DFT results

clinopyroxene MgGeO3 (C2/c) by HSE06 => formation energy -2.22 eV/atom; vs observed: MgGeO3 (phase not stated): formation enthalpy = -1208.3 kJ/mol, or -2.5046 eV/atom (298 K)